{"formula": "InGaZnO4", "sg": "P2/m", "case": "Al on Ga's site next to Si on Ga's site, Ga and Zn ordered in rows, charge +1", "xc": "r2SCAN", "remark": "such values missed their lab check, which had only other elements", "zinc 2p initial-state core-level shift (CLS) in binding energy with respect to the pristine crystal, for the one atom with the lower value among 2 inequivalent types 2.8 Å from the center of the defect [eV]": 0.24, "initial-state ΔEB(Zn 2p) w.r.t. perfect crystal (avg. of 2 atoms at r = 2.8 Å from defect center, higher-valued of 2 site types at this r) [eV]": 0.44, "initial-state Zn 2p BE shift vs. pristine bulk (one atom, 2.9 Å from defect center) [eV]": 0.26, "average initial-state Ga 2p core-level shift (CLS, binding-energy scale) from pristine bulk for 2 atoms in the shell 3.6 Å from the defect center, lower in value of the shell's 2 environments [eV]": 0.38, "initial-state ΔEB(Ga 2p) w.r.t. perfect crystal (avg. of 2 atoms at r = 3.6 Å from defect center, higher-valued of 2 site types at this r) [eV]": 0.54, "initial-state chemical shift of the Zn 2p binding energy with respect to the defect-free host, averaged over 2 atoms located 4.3 Å from the center of the defect [eV]": 0.49}
{"formula": "ZnO", "case": "substitutional Li on the Zn site next to substitutional S on the O site, defect charge of -1", "xc": "r2SCAN", "remark": "such values missed their lab check, which had only other elements", "initial-state chemical shift of the Zn 2p binding energy with respect to the defect-free host, averaged over 3 atoms located 2.9 Å from the center of the defect [eV]": 0.00, "initial-state Zn 2p BE shift vs. pristine bulk (one atom, 3.0 Å from defect center) [eV]": -0.47, "initial-state chemical shift of the Zn 2p binding energy with respect to the defect-free host, averaged over 4 atoms located 3.2 Å from the center of the defect [eV]": -0.47, "initial-state chemical shift of the Zn 2p binding energy with respect to the defect-free host, averaged over 2 atoms located 3.6 Å from the center of the defect [eV]": -0.49, "initial-state chemical shift of the Zn 2p binding energy with respect to the defect-free host, averaged over 2 atoms located 3.9 Å from the center of the defect [eV]": -0.46}